Computed values

SnRh2MgO6 [R3, #146] by r2SCAN meta-GGA -> elastic tensor component C11 331 GPa, elastic tensor component C12 158 GPa, elastic tensor component C13 157 GPa, elastic tensor component C33 254 GPa, elastic tensor component C44 119 GPa, elastic tensor component C14 -17.5 GPa
MgZnTi2O6 [R3] by r2SCAN meta-GGA -> elastic tensor component C11 346 GPa, elastic tensor component C12 160 GPa, elastic tensor component C13 102 GPa, elastic tensor component C33 278 GPa, elastic tensor component C44 64.7 GPa, elastic tensor component C14 18.0 GPa
SnBe2GeAs4 [I-4, #82] by r2SCAN meta-GGA -> elastic tensor component C16 0.2 GPa
ZnCaSrP2 [Cmc21, #36] by r2SCAN meta-GGA -> elastic tensor component C44 33.5 GPa, elastic tensor component C55 44.3 GPa, elastic tensor component C66 49.5 GPa
SrMgF4 [Cmc21] by r2SCAN meta-GGA -> elastic tensor component C44 19.8 GPa, elastic tensor component C55 58.8 GPa, elastic tensor component C66 34.7 GPa
BiRb3O3 [P213, #198] by r2SCAN meta-GGA -> elastic tensor component C11 28.7 GPa, elastic tensor component C12 14.8 GPa, elastic tensor component C44 10.0 GPa
HgCu2SiSe3S [Cm, #8] by r2SCAN meta-GGA -> elastic tensor component C11 109 GPa, elastic tensor component C12 37.3 GPa, elastic tensor component C13 58.4 GPa, elastic tensor component C22 121 GPa, elastic tensor component C23 57.8 GPa, elastic tensor component C33 86.2 GPa
MgY6Si2S14 [P3, #143] by r2SCAN meta-GGA -> elastic tensor component C11 127 GPa, elastic tensor component C12 40.9 GPa, elastic tensor component C13 57.8 GPa, elastic tensor component C33 88.7 GPa, elastic tensor component C44 45.3 GPa, elastic tensor component C14 1.9 GPa